gaseous Ti(vinyl)(NMe2)3, name: tris(dimethylamido)(vinyl)titanium | r2SCAN-D4//ωB97X-D3(BJ) (remark: not checked against measurements) | vertical ionization energy: 7.22 eV | adiabatic ionisation potential (AIP) for forming the rearranged cation: 6.77 eV | adiabatic electron affinity: 0.32 eV | vertical detachment energy (VDE) of the anion: 0.77 eV